Computed values

At the HSE06 + SOC level, holes in AgGaSeS (space group Cc) shows a Seebeck coefficient at 600 K (doping 1e+18 per cm³) of 617 μV/K, a Seebeck coefficient at 600 K (doping 1e+19 per cm³) of 421 μV/K, a Seebeck coefficient at 600 K (doping 1e+20 per cm³) of 244 μV/K and a Seebeck coefficient at 600 K (doping 1e+21 per cm³) of 123 μV/K.
According to HSE06 + SOC, p-type carriers in SiO2 (space group C2221) has a Seebeck coefficient at 600 K (doping 1e+18 per cm³) of 769 μV/K, a Seebeck coefficient at 600 K (doping 1e+19 per cm³) of 571 μV/K, a Seebeck coefficient at 600 K (doping 1e+20 per cm³) of 373 μV/K and a Seebeck coefficient at 600 K (doping 1e+21 per cm³) of 182 μV/K.